- SrCu<sub>2</sub>O<sub>3</sub> (P2/m, No. 10): PBEsol+DMFT calculated VBM–CBM gap 1.48 eV
- Ir<sub>3</sub>B<sub>2</sub> (Fdd2, No. 43), (010)-oriented surface, 12.0-Å-thick slab: BEEF-vdW DOS within ~0.2 eV of E<sub>F</sub> 0.614 states/eV per atom
- stannite CZTS, Mn on the Sn site, substituted fraction x = 1/4: r2SCAN meta-GGA unit-cell parameter a 5.394 angstrom, c-axis lattice parameter 10.74 angstrom, average distance from the dopant site to its 4 nearest neighbors 2.331 angstrom, relative change in volume per atom -1.428 %
- Co<sub>3</sub>NiCu<sub>2</sub> (P-6m2, No. 187), (11-20)-oriented surface, 4.9-Å-thick slab: DFT (PBEsol) surface energy per unit area 2.57 J/m²
- enargite-type copper thiophosphate, Mn on the Cu site (site 1 of 2), substituted fraction x = 1/12: HSE06 hybrid DFT calculated largest energy gap near the Fermi level 1.224 eV, calculated energy of the lowest unoccupied state relative to the highest occupied state 0.482 eV, M<sub>tot</sub> per cell 4 μB, largest on-site spin moment 4.095 μB
- ULa<sub>2</sub>O<sub>6</sub> (P-3m1, No. 164), (11-20)-oriented surface, 3.9-Å-thick slab: HSE06 hybrid DFT mean nearest-neighbor separation 2.122 angstrom, vertical distance between the film's topmost and bottommost nuclei 2.384 angstrom, shortest interatomic contact 1.958 angstrom
- Hf2S (P63/mmc), Au substituting for Hf, 1 in 16: PET-OMat-S (machine-learned potential) ΔE<sub>sub</sub> 1.07 eV
- β′-molybdenum trioxide (P2<sub>1</sub>/c, No. 14), Y on the Mo site (site 2 of 2), substituted fraction x = 1/8: DFT (PBEsol) (remark: doubtful) M<sub>tot</sub> per cell 3 μB